DFT results

hybrid DFT (HSE06) predicts that the N interstitial complexed with Ta at the Hf position (N_i–Ta_Hf) in m-hafnium dioxide (charge -3, spin 1/2, about C1 symmetry, nucleus: Hf with 7 O at 2.03 to 2.60 Å and 1 N at 2.23 Å, 3.42 Å from the atom with the most spin) has a N↑ − N↓ in the atom's Voronoi cell of 0.020 electrons, a l = 0 projected spin population in the atom's PAW sphere of 0.003 electrons, a PAW-sphere p spin population of the atom of 0.001 electrons and a d-projected spin magnetization within the atom's PAW sphere of 0.016 electrons.
hybrid DFT (HSE06) predicts that F on O's site next to F on O's site in HfZrO4 (space group Pc) (polar orthorhombic phase, Hf and Zr in alternate (001) planes, charge -1, spin 1/2, on the O site with 1 Hf and 2 Zr at a mean 2.11 Å and the O site with 1 Hf and 2 Zr at a mean 2.11 Å, about C1 symmetry, nucleus: F with 1 Hf at 2.19 Å, 2 Zr at 2.20 to 2.34 Å and 1 O at 2.49 Å, part of the defect, 2.2 Å from the atom with the most spin) (remark: this charge is never the stable one) has a N↑ − N↓ in the atom's Voronoi cell of 0.058 electrons and a PAW-sphere p spin population of the atom of 0.011 electrons.
hybrid DFT (HSE06) predicts that F at the O position complexed with F at the O position (F_O–F_O) in cubic yttrium(III) oxide (charge -1, spin 1/2, about C1 symmetry, nucleus: Y with 6 O at 2.24 to 2.37 Å, 3.74 Å from the atom with the most spin) has a N↑ − N↓ in the atom's Voronoi cell of 0.120 electrons, a l = 0 projected spin population in the atom's PAW sphere of 0.004 electrons, a PAW-sphere p spin population of the atom of 0.019 electrons, a d-projected spin magnetization within the atom's PAW sphere of 0.057 electrons and a f-projected spin magnetization within the atom's PAW sphere of 0.004 electrons.
DD-PBE0 on HSE06 geometries gives Be on C's site in 4H-SiC (space group P63mc) (4H polytype, charge +3, spin 1/2, on the quasi-cubic site of C, about C1 symmetry, nucleus: Si with 3 C at 1.84 to 1.93 Å and 1 Be at 2.37 Å, 3.15 Å from the atom with the most spin) a N↑ − N↓ in the atom's Voronoi cell of 0.090 electrons.
hybrid DFT (HSE06) gives La on Zr's site next to a vacancy of O in monoclinic ZrO2 (space group P21/c) (charge 0, spin 1/2, on the O site with 3 Zr at a mean 2.09 Å, about C1 symmetry, nucleus: La with 7 O at 2.24 to 3.13 Å, part of the defect, 3.38 Å from the atom with the most spin) a N↑ − N↓ in the atom's Voronoi cell of 0.189 electrons, a l = 0 projected spin population in the atom's PAW sphere of 0.007 electrons, a PAW-sphere p spin population of the atom of 0.017 electrons, a d-projected spin magnetization within the atom's PAW sphere of 0.046 electrons and a f-projected spin magnetization within the atom's PAW sphere of 0.009 electrons.
DD-PBE0 on HSE06 geometries predicts that Mn at the Ti position (Mn_Ti) in anatase titania (charge 0, spin 3/2, about D2d symmetry, nucleus: Ti with 6 O at 1.91 to 1.99 Å, 3.02 Å from the atom with the most spin, mean of 4 alike) has a N↑ − N↓ in the atom's Voronoi cell of 0.008 electrons.
hybrid DFT (HSE06) gives S at the N position complexed with Mn at the Ga position (S_N–Mn_Ga) in gallium(III) nitride (charge +1, spin 2, about Cs symmetry, nucleus: Mn with 3 N at 1.90 to 1.97 Å and 1 S at 2.34 Å, part of the defect and with the most spin) a N↑ − N↓ in the atom's Voronoi cell of 3.771 electrons, a l = 0 projected spin population in the atom's PAW sphere of 0.034 electrons, a PAW-sphere p spin population of the atom of 0.048 electrons and a d-projected spin magnetization within the atom's PAW sphere of 3.600 electrons.
r2SCAN on HSE06 geometries gives Mn on B's site in BN (space group F-43m) (charge +1, spin 1/2, about D2d symmetry, nucleus: N with 3 B at 1.55 to 1.57 Å and 1 Mn at 1.75 Å, 1.75 Å from the atom with the most spin, mean of 4 alike) a N↑ − N↓ in the atom's Voronoi cell of -0.008 electrons.